DFT results

DFT (r2SCAN) run on tetragonal Au3In4Sn intermetallic [P4mm] finished: ΔEf = -0.1 eV atom⁻¹
hybrid DFT (HSE06) run on rhombohedral cadmium zinc sulfide (Cd3ZnS4) [R-3m], pressure: 8 GPa finished: calculated VBM–CBM gap = 1.1 eV
DFT (PBEsol) run on cubic rubidium zinc mercury fluoride (Rb2ZnHgF6) [Fm-3m] finished: static dielectric constant ε0 = 12
MACE-MPA-0+D3(BJ) (machine-learned potential) run on triclinic C5H9NSe3S [P1] finished: V/N = 14 Å3/atom
DFT (PBEsol) run on moganite (silica), (010) in-plane biaxial strain of +1.6% finished: effective mass of electrons = 0.51 mₑ [experimental value: SiO2 (amorphous): electron mass 0.5 m_e (film, tunnelling effective mass, thermally grown thin oxide, Fowler-Nordheim tunnelling)]
rSCAN run on tetragonal diiron boride (Fe2B) [I4/mcm], pressure: 1.5 GPa finished: magnetization M = 1.6 μB/atom [experimental value: Fe2B (I4/mcm) at ambient pressure: saturation moment per atom 1.27 μB (0 K, absolute saturation)]
PET-OMAD-S (machine-learned potential) run on hexagonal zirconium monotelluride (ZrTe) [P6_3mc] finished: relative energy vs. the P-6m2 polymorph = 642.6 meV/atom
DFT (r2SCAN) run on tetragonal Rb2CaBr2I2 [I4/mmm] finished: ΔEf = -2.1 eV atom⁻¹